Computed values

| compound | symmetry | theory | average volume per atom [A^3/atom] |
|---|---|---|---|
| ordered Ba$_{0.8}$Ca$_{0.2}$Te | I4/mmm, no. 139 | PET-OMat-S (machine-learned potential) | 42.5 |
| In$_4$GaAs$_3$P$_2$ | R3m, no. 160 | HSEsol | 25.5 |